Computed values

Task: estimate the HSE06 result for Cs3Tl2InO6 (space group C2/m) (remark: doubtful: it includes the strain energy of another functional's geometry).
Answer: CsTlO$_{2}$–CsInO$_{2}$ mixing energy (R-3m endmembers as reference) 0.643 meV atom⁻¹